DFT results

HSE predicts that a sheet of Ag1 Br1 Cl1 (remark: doubtful: the run may have ended in a false, metastable or unconverged electronic or spin state) has a D(E) averaged from about 0.4 eV below to about 0.4 eV above EF of 0.704 states/eV per atom.

r²SCAN predicts that a neutral calcium vacancy in Ba1 Ca1 Ge2 Zn2 (P3̄m1, no. 164) (periodic cell with 24 atoms) has a D(E) averaged from about 0.4 eV below to about 0.4 eV above EF of 0.423 states/eV per atom.

r2SCAN+D3(BJ) predicts that a sheet of Cl3 V1 (C2/m, no. 12) (1L) (remark: doubtful) has an E_vac − E_VBM of 6.64 eV.

GGA-PBEsol gives the Ba2 Ga2 Sr1 Zn2(112̄0) surface (R3̄m, no. 166) (slab thickness = 9.0 Å) a WF of 2.85 eV.